DFT results

Task: estimate the PBEsol+DMFT result for Li3MoS3F3 (space group R3, #146).
Answer: largest long-lived d-shell local moment in the paramagnetic state 0.000 μB and largest unscreened (instantaneous) d-shell local moment 1.727 μB

Q: What does PBEsol+DMFT give for Co2NiCu3Zn3Al3 (space group Cmm2)?
A: The largest long-lived d-shell local moment in the paramagnetic state is 0.353 μB, the largest unscreened (instantaneous) d-shell local moment is 1.332 μB and the m*/m_band is 1.477.

Task: estimate the PBEsol+DMFT result for Ni4Mg3In5 (space group P-43m, #215) (with the lattice vectors of Pt4Mg3In5).
Answer: largest long-lived d-shell local moment in the paramagnetic state 0.061 μB, largest unscreened (instantaneous) d-shell local moment 0.937 μB and m*/m_band 1.198

Task: estimate the PBEsol+DMFT result for MnNiO2 (space group Cmmm, #65) (4 GPa).
Answer: largest long-lived d-shell local moment in the paramagnetic state 4.781 μB and largest unscreened (instantaneous) d-shell local moment 4.802 μB

Q: What does PBEsol+DMFT give for TiCuAl3 (space group P3m1, #156)?
A: The largest long-lived d-shell local moment in the paramagnetic state is 0.262 μB, the largest unscreened (instantaneous) d-shell local moment is 1.707 μB and the m*/m_band is 1.165.

Q: What does PBEsol+DMFT give for Sr2CoIrIn4 (space group Amm2)?
A: The largest long-lived d-shell local moment in the paramagnetic state is 0.536 μB, the largest unscreened (instantaneous) d-shell local moment is 1.456 μB and the m*/m_band is 1.399.

Task: estimate the PBEsol+DMFT result for AgNiIn3 (space group P3m1, #156).
Answer: largest long-lived d-shell local moment in the paramagnetic state 0.012 μB, largest unscreened (instantaneous) d-shell local moment 0.942 μB and m*/m_band 1.111

Task: estimate the PBEsol+DMFT result for SrNiSnGe2 (space group I4mm).
Answer: largest long-lived d-shell local moment in the paramagnetic state 0.040 μB, largest unscreened (instantaneous) d-shell local moment 0.967 μB and m*/m_band 1.088

Task: estimate the PBEsol+DMFT result for Zr3VN4 (space group Pmm2, #25).
Answer: largest long-lived d-shell local moment in the paramagnetic state 0.490 μB, largest unscreened (instantaneous) d-shell local moment 1.786 μB and m*/m_band 1.317

Q: What does PBEsol+DMFT give for PdPtH6 (space group R-3, #148)?
A: The largest long-lived d-shell local moment in the paramagnetic state is 0.024 μB, the largest unscreened (instantaneous) d-shell local moment is 0.812 μB and the m*/m_band is 1.022.

Task: estimate the PBEsol+DMFT result for CrB-type VB.
Answer: largest long-lived d-shell local moment in the paramagnetic state 0.055 μB, largest unscreened (instantaneous) d-shell local moment 1.764 μB and m*/m_band 1.178

Q: What does PBEsol+DMFT give for SrNiGeZn2 (space group Cmcm, #63)?
A: The largest long-lived d-shell local moment in the paramagnetic state is 0.049 μB, the largest unscreened (instantaneous) d-shell local moment is 0.879 μB and the m*/m_band is 1.109.